Calculated properties

When the reaction CH<sub>3</sub>CHF<sub>2</sub>(g) + e⁻ → CHF<sub>2</sub>CH<sub>2</sub>⁺(g, rearranged) + H⁻(g) + e⁻ (parent molecule: 1,1-difluoroethane) is calculated with PBE0-D3(BJ)//ωB97X-D3(BJ) (remark: not checked against measurements), the reaction threshold energy from thermochemistry at 0 K is 11.26 eV.
When the gas-phase dissociative electron attachment e⁻ + CHFCl2 → CHFCl + Cl⁻ is calculated with CCSD(T)//ωB97X-D3(BJ) (remark: not checked against measurements), the reaction threshold energy from thermochemistry at 0 K is -0.12 eV.
When the process MoF<sub>4</sub>Cl<sub>2</sub>(g) + e⁻ → MoF<sub>4</sub>Cl(g) + Cl⁺(g) + 2e⁻ is calculated with PBE0-D3(BJ)//ωB97X-D3(BJ) (remark: not checked against measurements), the reaction threshold energy from thermochemistry at 0 K is 14.77 eV.
We ran ωB97M-V//ωB97X-D3(BJ) on the gas-phase dissociative electron attachment e⁻ + SiCl2(OtBu) → SiCl(OtBu) + Cl⁻ (remark: not checked against measurements) and found that its reaction threshold energy from thermochemistry at 0 K is -0.97 eV.
When the gas-phase dissociative electron attachment e⁻ + BHMe → BH + CH3⁻ is calculated with PBE0-D3(BJ)//ωB97X-D3(BJ) (remark: not checked against measurements), the reaction threshold energy from thermochemistry at 0 K is 3.96 eV.
We ran r²SCAN-D4//ωB97X-D3(BJ) on the gas-phase dissociative electron attachment e⁻ + InMe(nPr) → InMe + nPr⁻ (remark: not checked against measurements) and found that its reaction threshold energy from thermochemistry at 0 K is 1.10 eV.
We ran ωB97M-V//ωB97X-D3(BJ) on the gas-phase ion-pair formation e⁻ + GaCl(NMe3) → Ga(NMe3)⁺ + Cl⁻ + e⁻ (remark: not checked against measurements) and found that its reaction threshold energy from thermochemistry at 0 K is 5.95 eV.
When the gas-phase dissociative electron attachment e⁻ + Zr(OtBu)4 → Zr(OtBu)3⁻ + OtBu is calculated with PBE0-D3(BJ)//ωB97X-D3(BJ) (remark: not checked against measurements), the reaction threshold energy from thermochemistry at 0 K is 4.64 eV.
When the gas-phase dissociative electron attachment e⁻ + SiH(NMe2) → Si(NMe2)⁻ + H is calculated with B2GP-PLYP-D3(BJ)//ωB97X-D3(BJ) (remark: not checked against measurements; a ground state's spin is unsure), the reaction threshold energy from thermochemistry at 0 K is 3.05 eV.
We ran r²SCAN-D4//ωB97X-D3(BJ) on dissociative electron capture by gaseous ScCl<sub>2</sub>I to give ScCl<sub>2</sub>⁻ and atomic iodine (remark: not checked against measurements) and found that its reaction threshold energy from thermochemistry at 0 K is 2.37 eV.
We ran r²SCAN-D4//ωB97X-D3(BJ) on the gas-phase dissociative electron attachment e⁻ + CF3CF2CH3 → CH3CF2⁻ + CF3 (parent molecule: 1,1,1,2,2-pentafluoropropane) (remark: not checked against measurements) and found that its reaction threshold energy from thermochemistry at 0 K is 3.24 eV.
We ran PBE0-D3(BJ)//ωB97X-D3(BJ) on dissociative electron attachment to gas-phase CoBr<sub>3</sub> yielding Br⁻ and CoBr<sub>2</sub> (remark: not checked against measurements) and found that its reaction threshold energy from thermochemistry at 0 K is -1.78 eV.
We ran r²SCAN-D4//ωB97X-D3(BJ) on the gas-phase dissociative electron attachment e⁻ + W(CO)(PH3) → W(PH3)⁻ (rearranged) + CO (remark: not checked against measurements) and found that its reaction threshold energy from thermochemistry at 0 K is 0.13 eV.
We ran CCSD(T)//ωB97X-D3(BJ) on the gas-phase ion-pair formation e⁻ + TiHF → TiH⁺ + F⁻ + e⁻ (remark: not checked against measurements) and found that its reaction threshold energy from thermochemistry at 0 K is 9.71 eV.
When dissociative electron capture by Ti(SiCl<sub>3</sub>)Cl<sub>3</sub> in the gas phase giving TiCl<sub>3</sub> + SiCl<sub>3</sub>⁻ is calculated with ωB97M-V//ωB97X-D3(BJ) (remark: not checked against measurements), the reaction threshold energy from thermochemistry at 0 K is -1.37 eV.
When the gas-phase ion-pair formation e⁻ + SnMe3(NSi2H6) → SnMe3⁺ + NSi2H6⁻ + e⁻ is calculated with PBE0-D3(BJ)//ωB97X-D3(BJ) (remark: not checked against measurements), the reaction threshold energy from thermochemistry at 0 K is 7.08 eV.